Q: What does HSE06 on r2SCAN geometries give for a Zn atom (bonded to 4 O; 3.27 Å from the defect) at interstitial H (charge +1; as a hydroxyl; nearest metals Zn at 2.5 Å, In at 2.6 Å, Ga at 2.9 Å, Zn at 2.9 Å and Zn at 3.1 Å) in a-InGaZnO₄ (cooling rate 3 K/ps) (remark: such values missed their lab check; a learned potential made the glass; includes a lasting rearrangement of the glass)?
A: The C_Q (e²qQ/h) of ⁶⁷Zn is 21.6 MHz.